{"compound": "Ta4NbRh5", "space_group": "P4/mmm", "method": "r2SCAN", "permittivity at 633 nm (ε1)": 7.6, "permittivity at 633 nm (ε2)": 29}
{"compound": "Li2YInBr6", "space_group": "R3, #146", "method": "r2SCAN+rVV10", "nearest neighbours (Li–Br) [Å]": 2.67, "nearest neighbours (Y–Br) [Å]": 2.80, "nearest neighbours (In–Br) [Å]": 3.13}
{"compound": "Ca2Au4Zn5", "space_group": "Fmmm", "method": "r2SCAN", "remark": "metallic, and in good metals electrons carry most of the heat", "bulk over shear modulus": 2.89, "longitudinal sound speed [km/s]": 3.63, "transverse sound speed [km/s]": 1.76, "mean sound speed [km/s]": 1.98, "Debye temperature [K]": 220, "minimum lattice thermal conductivity [W/(m K)]": 0.55}
{"compound": "CaIrO4", "space_group": "Pc, #7", "method": "HSE06", "electron mass in the lightest direction [m_e]": 0.85, "electron mass in the heaviest direction [m_e]": 12, "electron density of states mass [m_e]": 2.2, "effective density of conduction states at 300 K [per cm³]": 7.9e+19, "hole mass [m_e]": 4.4, "hole mass in the lightest direction [m_e]": 2.8}
{"compound": "Cs2Pt3US6", "space_group": "Fmmm, #69", "method": "r2SCAN+rVV10", "sizes of spin moments (with spin-orbit coupling, U) [μB]": 1.71, "net spin moment (with spin-orbit coupling) [μB per formula unit]": 1.89}
{"compound": "La2NiPtO6", "space_group": "P21/c, #14", "method": "r2SCAN+U", "hole mass (along b) [m_e]": 2.3, "hole mass (at 23° from a) [m_e]": 2.6, "hole mass (at 23° from the normal to the ab plane) [m_e]": 3.2}
{"compound": "CaMgPdGe2", "space_group": "I-4m2, #119", "method": "r2SCAN", "mean Bader charge (Ca) [e]": 1.40, "mean Bader charge (Mg) [e]": 1.58, "mean Bader charge (Pd) [e]": -0.90, "mean Bader charge (Ge) [e]": -1.04}
{"compound": "C5H7Br3N2", "space_group": "P21/c, #14", "method": "HSE06", "calculated band gap [eV]": 5.15}
{"compound": "Cr2VS4", "space_group": "C2/m, #12", "method": "r2SCAN", "mean Bader basin volume (Cr) [Å³]": 9.4, "mean Bader basin volume (V) [Å³]": 10.4, "mean Bader basin volume (S) [Å³]": 22.0}
{"compound": "Ta4Pd3S16", "space_group": "C2/m, #12", "method": "r2SCAN+rVV10", "states at the Fermi level [per eV per atom]": 0.11}
{"compound": "Mg3Au5", "space_group": "P4/mmm, #123", "method": "r2SCAN", "states at the Fermi level [per eV per atom]": 0.28}
{"compound": "Cs2CdSnI6", "space_group": "Fm-3m", "method": "HSE06", "calculated band gap [eV]": 1.07}
{"compound": "NaLi2InBr6", "space_group": "R3, #146", "method": "r2SCAN+rVV10", "electron mass (in the ab plane) [m_e]": 0.70, "electron mass (along c) [m_e]": 0.79}
{"compound": "MgFe4Rh5", "space_group": "P4/mmm, #123", "method": "r2SCAN", "mean Bader basin volume (Mg) [Å³]": 5.2, "mean Bader basin volume (Fe) [Å³]": 10.3, "mean Bader basin volume (Rh) [Å³]": 18.1}
{"compound": "V2Os3Si2", "space_group": "R3m, #160", "method": "HSE06", "calculated band gap [eV]": 0.68}
{"compound": "Pu3I3Cl5", "space_group": "Amm2, #38", "method": "r2SCAN+rVV10", "formation energy [eV/atom]": -2.02}
{"compound": "Nb14IrPd", "space_group": "Cmmm, #65", "method": "r2SCAN", "mean Bader basin volume (Nb) [Å³]": 17.0, "mean Bader basin volume (Ir) [Å³]": 22.7, "mean Bader basin volume (Pd) [Å³]": 19.5}
{"compound": "SnIr2Se5", "space_group": "P2/m", "method": "r2SCAN+rVV10", "band centre from the valence band top (filled shells, Se 4p) [eV]": -3.68}
{"compound": "K8ThMo6O24", "space_group": "P-1, #2", "method": "r2SCAN", "calculated band gap [eV]": 4.42}
{"compound": "KFeCl2F", "space_group": "P4/mmm, #123", "method": "HSE06", "sizes of the largest moments within atomic spheres (Fe) [μB]": 3.39}
{"compound": "ordered Cd0.75Zn0.25O", "space_group": "Cmmm, #65", "method": "r2SCAN", "electron effective mass [m_e]": 0.18}
{"compound": "Sc3Pd2", "space_group": "P4/mbm, #127", "method": "r2SCAN", "unscreened plasma energy of free electrons [eV]": 2.53, "least unscreened plasma energy over polarisations [eV]": 2.17, "lowest plasmon [eV]": 10.85, "plasmonic quality −ε1/ε2 at 633 nm": 0.48, "sunlight absorbed by an opaque piece [%]": 41, "daylight through a 10 nm film [%]": 38}
{"compound": "Ca10(AsO4)6Se", "space_group": "P-3, #147", "method": "r2SCAN", "electron effective mass [m_e]": 0.47}
{"compound": "BaCaGa2Si2", "space_group": "P63/mmc", "method": "r2SCAN", "mean interband ε2 from 800 to 2500 nm": 9.8}
{"compound": "CaMg5Rh2", "space_group": "Immm, #71", "method": "r2SCAN", "permittivity at 633 nm (ε1)": -11, "permittivity at 633 nm (ε2)": 12}
{"compound": "Sc5Mg2Ag2Zn", "space_group": "P4/mbm, #127", "method": "r2SCAN", "calculated band gap [eV]": 0.00}
{"compound": "NaGaHfBr6", "space_group": "P-31c", "method": "r2SCAN+rVV10", "electrons per atom (filled shells, Ga 4s)": 1.9, "band centre from the valence band top (filled shells, Ga 4s) [eV]": -3.13, "electrons per atom (filled shells, Ga 4p)": 0.9, "electrons per atom (filled shells, Hf 5d)": 2.5, "electrons per atom (filled shells, Br 4p)": 5.4, "band centre from the valence band top (filled shells, Br 4p) [eV]": -2.52}
{"compound": "AuInSe2", "space_group": "I-42m", "method": "r2SCAN+rVV10 shifted to the HSE06 gap", "refractive index at 589 nm (across c)": 2.92, "refractive index at 589 nm (along c)": 2.89}
{"compound": "MgCu5Al2", "space_group": "P4/mmm, #123", "method": "r2SCAN", "remark": "metallic, and in good metals electrons carry most of the heat", "bulk over shear modulus": 2.22, "longitudinal sound speed [km/s]": 5.57, "transverse sound speed [km/s]": 2.95, "mean sound speed [km/s]": 3.30, "Debye temperature [K]": 418, "minimum lattice thermal conductivity [W/(m K)]": 1.2}
{"compound": "CoO2", "space_group": "Pnnm, #58", "method": "r2SCAN+U", "interband ε2 (0.5 eV)": 10, "interband ε2 (0.75 eV)": 13, "interband ε2 (1 eV)": 13, "interband ε2 (1.25 eV)": 13, "interband ε2 (1.5 eV)": 11, "interband ε2 (2 eV)": 6.9}
{"compound": "CaIr2GaSi", "space_group": "P4/nmm, #129", "method": "r2SCAN", "volume [Å³/atom]": 17.2}
{"compound": "Sc2FeGeC", "space_group": "P4/mmm, #123", "method": "HSE06", "calculated band gap [eV]": 0.00}